{"formula": "CaLa3Se4", "sg": "Cmmm", "xc": "r2SCAN+rVV10", "elastic constant (C44) [GPa]": 21.8, "elastic constant (C55) [GPa]": 77.1, "elastic constant (C66) [GPa]": 21.5}
{"formula": "Hf2Co6B", "sg": "Fm-3m", "xc": "DFT (r2SCAN)", "magnetisation [T]": 0.32, "spin polarisation at Fermi level [%]": -88}
{"formula": "EuSe", "sg": "Pm-3m", "xc": "hybrid DFT (HSE06)", "calculated least direct gap [eV]": 0.71}
{"formula": "Cs2TcCl5F", "sg": "I4mm", "xc": "r2SCAN+rVV10", "distance to the next valence band of its spin [eV]": 0.02}
{"formula": "Nb2Co2Zn", "sg": "P4/mbm", "xc": "DFT (r2SCAN)", "remark": "metallic, and in good metals electrons carry most of the heat", "bulk over shear modulus": 2.23, "longitudinal sound speed [km/s]": 5.69, "transverse sound speed [km/s]": 3.02, "mean sound speed [km/s]": 3.37, "Debye temperature [K]": 414, "minimum lattice thermal conductivity [W/(m K)]": 1.1}
{"formula": "ZrAu4Al3", "sg": "R-3m", "xc": "DFT (r2SCAN)", "states at the Fermi level per eV per atom of its element (Zr 4d)": 0.84, "states at the Fermi level per eV per atom of its element (Au 5d)": 0.084, "states at the Fermi level per eV per atom of its element (Al 3p)": 0.28}
{"formula": "Ca2AuBi", "sg": "P4/mmm", "xc": "r2SCAN+rVV10", "mean Bader basin volume (Ca) [Å³]": 14.6, "mean Bader basin volume (Au) [Å³]": 36.1, "mean Bader basin volume (Bi) [Å³]": 41.3}
{"formula": "MoO2", "sg": "Pnma", "xc": "r2SCAN+U", "magnetisation [T]": 0.65, "spin polarisation at Fermi level [%]": 100}
{"formula": "MgZr3O", "sg": "Cmcm", "xc": "DFT (r2SCAN)", "states at the Fermi level [per eV per atom]": 0.56}
{"formula": "Mg2Cu2Si", "sg": "C2/c", "xc": "DFT (r2SCAN)", "field gradient Vzz (Mg) [×10²¹ V/m²]": -0.64, "field gradient's asymmetry (Mg)": 0.43, "quadrupole coupling size (Mg) [MHz]": 3.08, "highest NQR line (Mg) [MHz]": 0.894, "field gradient Vzz (Cu) [×10²¹ V/m²]": 4.55, "field gradient's asymmetry (Cu)": 0.55}
{"formula": "Y3Ge2S", "sg": "Immm", "xc": "DFT (r2SCAN)", "states at the Fermi level [per eV per atom]": 0.41}
{"formula": "CsRbSrI4", "sg": "I4mm", "xc": "hybrid DFT (HSE06)", "calculated band gap [eV]": 4.57}
{"formula": "CaB2S4", "sg": "R-3", "xc": "DFT (r2SCAN)", "mean Bader charge (Ca) [e]": 1.60, "mean Bader charge (B) [e]": 1.79, "mean Bader charge (S) [e]": -1.30}
{"formula": "CrAl", "sg": "P4/nmm", "xc": "DFT (r2SCAN)", "formation energy [eV per atom]": -0.09}
{"formula": "CsRb2Tl3F6", "sg": "C2/m", "xc": "DFT (r2SCAN)", "nearest neighbours (Tl–F) [Å]": 2.55, "nearest neighbours (Rb–F) [Å]": 2.73, "nearest neighbours (Cs–F) [Å]": 2.92}
{"formula": "MgSnF4", "sg": "C2", "xc": "r2SCAN+rVV10", "hole mass (along b) [m_e]": 0.69, "hole mass (at 5° from c) [m_e]": 2.3, "hole mass (at 5° from the normal to the bc plane) [m_e]": 26}